Computed values

Crystal, Space group, Case, Theory, Remark, Result, experiment
Ag₄Lu, C2/m, "V_Lu⁰ defect, 30-atom cell", HSE06 hybrid DFT, -, density of states within about 0.4 eV of the Fermi energy 0.299 states/eV per atom, -
cerium disulfide (CeS₂), P4/nmm, "P_S defect (8-fold site), 1 in 16", MGGAC, "doubtful: the cells may be in different spin or electronic states, so their differences needn't come from the stated change", total magnetic moment per cell 5.445 μB, -
ordered Sc₂PSe₀.₅S₀.₅, C2/c, -, SG4, -, calculated band gap Eg 0.00 eV, -
GaZnPdRh, P4mm, -, SevenNet-l3i5 (machine-learned potential), -, formation energy from the elements -0.58 eV atom⁻¹, -
NaFeP, P4/nmm, "(101) surface, 9.8 Å film", WC, doubtful, work function Φ 3.96 eV, -
ordered In₀.₁₂₅Ga₀.₂₅Al₀.₆₂₅N, Pmm2, "V_Al⁰ defect (site 4 of 4), 32-atom cell, from the pure elements", PBEsol+D3(BJ), doubtful: it includes the strain energy of another functional's geometry, defect formation enthalpy ΔHf 7.65 eV, -
LiNbO3-type zinc tin trioxide, -, "Te_Zn defect, 1 in 8", r2SCAN meta-GGA, -, a-axis lattice constant 5.379 Å; c lattice constant 14.17 Å; mean distance between the dopant and its 3 nearest neighbours 2.158 Å; volumetric strain based on volume per atom 4.709 %, -
InCa₃N₃, Cmcm, -, HSE06 hybrid DFT, -, calculated largest spacing between adjacent energy levels near the Fermi level 0.949 eV; calculated energy gap between occupied and unoccupied states 0.949 eV, -
IrBaP, Cmce, "(001) slab, 15.4 Å film", DFT (PBEsol), -, work function Φ 4.02 eV, -
Ni₅Pt₂Mn₃, Pmmm, "(110) slab, 4.2 Å film", DFT-LDA, -, density of states within about 0.2 eV of the Fermi energy 1.288 states/eV per atom; DOS spin polarization near EF -33.82 %; maximum site-projected spin moment 3.871 μB, -
PtTa, P4/mmm, "(101) slab, 18.4 Å film", MGGAC, -, calculated band gap Eg 0.00 eV, "bulk PtTa (phase not stated): band gap 0 eV (a metal, no gap)"
Ti2IrSi2, P4/mbm, "(100) surface, 9.1 Å film", DFT-LDA, doubtful: it includes the strain energy of another functional's geometry, surface energy per unit area 2.57 J m-2, -